DFT results

K$_2$MnGeF$_6$ (space group No. 148), (0001)-plane biaxial strain: +2% by GW (G₀W₀@HSE06) → calculated band gap 5.79 eV
TiPt$_2$S$_2$Se$_4$ (space group No. 164), (0001)-plane biaxial strain: -1% by DFT-LDA → calculated band gap 0.00 eV
MnSnCl$_6$ (space group No. 149), at the lattice parameters of MgSnCl$_6$ by GGA-PBEsol → calculated band gap 0.44 eV
CdO (space group Fm-3m), -2% biaxial strain in the (001) plane by HSE → calculated band gap 0.82 eV [experiment: unstrained CdO (Fm-3m): optical gap 2.5 eV (direct)]
LiH3NCl (space group P21) by HSE06+D3 → calculated band gap 6.58 eV
Cs$_4$CrGeBr$_{12}$ (space group No. 166) by N12 → calculated band gap 0.00 eV
Ti$_5$Pt$_3$Ni$_2$Ge$_5$ (space group No. 5) by HSE12 → calculated band gap 1.17 eV
ZrPt$_2$Se$_6$ (space group No. 12), (001)-plane biaxial strain: +1.2% by evGW0@PBEsol → calculated band gap 1.08 eV
Cs2SiS3 (space group C2/m) by TPSS → calculated band gap 3.31 eV
MgB4 (space group Pnma), +1.2% biaxial strain in the (100) plane by HSE → calculated band gap 0.68 eV
KAlSe$_2$ (space group No. 140), (001)-plane biaxial strain: +1.2% by r²SCAN → calculated band gap 3.58 eV
Al$_5$Ga$_3$N$_8$ (space group No. 21), -0.75% uniaxial deformation along [100] by GGA-PBEsol → calculated band gap 2.21 eV
barium manganese tungstate (space group No. 139) by HSE (remark: not the ground state) → calculated band gap 2.62 eV
UVC$_2$ (space group No. 62), +2.25% uniaxial deformation along [001] by r2SCAN+SOC → calculated band gap 0.00 eV
Sc$_4$AgNi$_2$Li (space group No. 166) by GGA-PBEsol → calculated band gap 0.00 eV
NiCd$_8$ (space group No. 139) by r²SCAN → calculated band gap 0.00 eV
Ag$_2$GeTe$_3$ (space group No. 36) by SCAN0 → calculated band gap 1.39 eV [experiment: Ag2GeTe3 (phase not stated): band gap 0.25 eV (electrical)]
HgZnSe$_2$ (space group No. 115), Pm chemical order, 67% hetero-pairs by MS0 → calculated band gap 0.18 eV
Ta$_3$Au$_5$ (space group No. 123) by BEEF-vdW → calculated band gap 0.00 eV
GaB$_2$As$_3$ (space group No. 186), (0001)-plane biaxial strain: -0.5% by GGA-PBEsol → calculated band gap 0.00 eV
TiRu$_5$Al$_4$ (space group No. 123), at a pressure of 10 GPa by LAK → calculated band gap 0.00 eV
YCo (space group No. 63), uniaxial ε_[100] = -3%, ε$_⊥$ = 0 by DFT-LDA → calculated band gap 0.00 eV
Mg3NbO4 (space group Cmmm) by HSE (remark: doubtful: a missing or small moment may come from starting with too little spin, or none) → calculated band gap 0.00 eV
PbPr₂Sc₂O₇ (space group I4/mmm) by BEEF-vdW → calculated band gap 0.00 eV
C5H8F4N2O (space group C2/c), at 1.5 GPa by DD-RSH-CAM → calculated band gap 9.87 eV
ReFeGe (space group No. 194), at the lattice parameters of MnFeGe by GGA-PBEsol → calculated band gap 0.00 eV
HfTiZr$_2$Ta$_4$Ge$_4$ (space group No. 99), uniaxial ε_[100] = +2%, ε$_⊥$ = 0 by GGA-PBEsol → calculated band gap 0.00 eV
Lu$_3$PBi$_2$ (space group No. 164), -2.25% biaxial strain parallel to (0001), zero out-of-plane strain by HSE → calculated band gap 0.00 eV
Al$_6$AsP$_5$ (space group No. 8) by GGA-PBEsol → calculated band gap 1.40 eV
Cd4SeTe3 (space group P3m1) by HSE → calculated band gap 1.20 eV
Cu₂ZnGeS₂Te₂ (space group C2, no. 5), under biaxial strain of +2.4% in the (001) plane by HSE → calculated band gap 1.02 eV
krypton (space group No. 194), at a pressure of 4 GPa by HSEsol → calculated band gap 8.79 eV [experiment: Kr (solid, Fm-3m) at ambient pressure: band gap 11.7 eV (20 K, optical absorption)]